DFT (PBE) predicts that In$_2$GaSb$_2$Bi [Cm] has a lowest optical phonon at the zone centre (negative if imaginary) of 30.48 cm⁻¹.

DFT (PBE) predicts that MgSiN$_2$ [R3m] has a lowest optical phonon at the zone centre (negative if imaginary) of 203.7 cm⁻¹ and a mean electronic relative permittivity of 4.814.

PET-OMat-S (machine-learned potential) predicts that Ga$_5$PAs$_4$ [R3m] has a lowest optical phonon at the zone centre (negative if imaginary) of 43.31 cm⁻¹.

DFT (PBE) predicts that Cs$_2$FBr [R$\bar{3}$m] (in the Cs$_2$FCl lattice) has a lowest optical phonon at the zone centre (negative if imaginary) of 49.30 cm⁻¹.

SCAN gives hexagonal diamond Si [P6$_3$/mmc] a lowest optical phonon at the zone centre (negative if imaginary) of 119.6 cm⁻¹.

DFT (PBE) predicts that RuMo [P4/mmm] has a lowest optical phonon at the zone centre (negative if imaginary) of 147.2 cm⁻¹.

PET-OMAD-S (machine-learned potential) predicts that stannite SnCdCu$_2$Se$_4$ [I$\bar{4}$2m] (-2.4% biaxial (001) strain at constant perpendicular cell length) has a lowest optical phonon at the zone centre (negative if imaginary) of 36.56 cm⁻¹.

r2SCAN meta-GGA predicts that trigonal Te has a lowest optical phonon at the zone centre (negative if imaginary) of 82.21 cm⁻¹.

SevenNet-l3i5 (machine-learned potential) predicts that Li2O [Fm-3m] (+3.6% biaxial strain in the (001) plane) has a lowest optical phonon at the zone centre (negative if imaginary) of 314.0 cm⁻¹.

r2SCAN meta-GGA predicts that CuCNS [P63mc] has a lowest optical phonon at the zone centre (negative if imaginary) of 29.47 cm⁻¹.

DFT (PBEsol) predicts that antifluorite PbMg$_2$ (under uniaxial strain of -1.5% in the [001] direction) has a lowest optical phonon at the zone centre (negative if imaginary) of 173.9 cm⁻¹.

PET-OMAD-S (machine-learned potential) predicts that Nb$_3$TiHf$_2$N$_6$ [P3m1] has a lowest optical phonon at the zone centre (negative if imaginary) of 75.57 cm⁻¹.

rigid-ion Morse (force field) gives Mg$_2$SiO$_4$ [P$\bar{3}$m1] (-3% biaxial strain parallel to (10$\bar{1}$0)) a lowest optical phonon at the zone centre (negative if imaginary) of 111.6 cm⁻¹.

DFT (PBEsol) predicts that cubic BaZrO3 [Pm-3m] (-1.2% uniaxial strain along [111]) has a lowest optical phonon at the zone centre (negative if imaginary) of 100.1 cm⁻¹.

MACE-MPA-0 (machine-learned potential) predicts that Pb$_2$ZrBa$_3$O$_9$ [P$\bar{3}$m1] has a lowest optical phonon at the zone centre (negative if imaginary) of -94.58 cm⁻¹.

PBE+D3(BJ) gives LuAgNF [R3m] a lowest optical phonon at the zone centre (negative if imaginary) of 71.29 cm⁻¹.